{"compound": "YIrZn", "space_group": "Pnma, #62", "method": "DFT-r2SCAN", "formation enthalpy [eV per atom]": -0.75}
{"compound": "C₁₆H₁₀Cu₃N₇S₃", "space_group": "P1, #1", "method": "r²SCAN+rVV10", "formation enthalpy [eV per atom]": 0.07}
{"compound": "Ba₂RhO₅", "space_group": "Pnma, #62", "method": "DFT-r2SCAN", "formation enthalpy [eV per atom]": -1.94}
{"compound": "LaAg2F11", "space_group": "Ibam", "method": "DFT-r2SCAN", "formation enthalpy [eV per atom]": -1.87}
{"compound": "BaMnVF₇", "space_group": "C2/c, #15", "method": "r²SCAN+U", "formation enthalpy [eV per atom]": -3.42}
{"compound": "NaBa₃Eu₃Si₆O₂₀", "space_group": "Ama2, #40", "method": "DFT-r2SCAN", "formation enthalpy [eV per atom]": -3.17}
{"compound": "Rb₂NaScCl₆", "space_group": "Fm3̄m, #225", "method": "r²SCAN+rVV10", "formation enthalpy [eV per atom]": -2.42}
{"compound": "La₅Ru₂Au₂", "space_group": "Cmce, #64", "method": "DFT-r2SCAN", "formation enthalpy [eV per atom]": -0.54}
{"compound": "NiIrSbO₆", "space_group": "P4₂nm, #102", "method": "r²SCAN+U", "formation enthalpy [eV per atom]": -1.30}
{"compound": "C₇H₈Cl₂O₄", "space_group": "C2, #5", "method": "r²SCAN+rVV10", "formation enthalpy [eV per atom]": -0.45}
{"compound": "Ba₁₁W₄O₂₃", "space_group": "P1, #1", "method": "DFT-r2SCAN", "formation enthalpy [eV per atom]": -2.94}
{"compound": "Mn4Te3Se", "space_group": "P-6m2", "method": "DFT-r2SCAN", "formation enthalpy [eV per atom]": -0.63}